HSE06 ΔSCF on r²SCAN geometries gives a pair made of fluorine replacing oxygen and strontium replacing lanthanum (F_{O}–Sr_{La}) in rhombohedral LaAlO3 [R-3c, rhombohedral] (charge 0, atom: F with 2 Al at 2.01 to 2.02 Å, 1 Sr at 2.54 Å and 3 La at 2.75 to 2.91 Å, part of the defect) (remark: such values missed their lab check, which had only other elements) a F 1s binding energy minus that of fluorine substituting for oxygen in charge state +1 of -0.24 eV.
DFT-PBEsol gives a single Cu atom adsorbed at the B step edge (triangular microfacet) of Ag(111) a step attachment energy at the ascending step edge, relative to the terrace (negative if bound to the step) of -0.616 eV.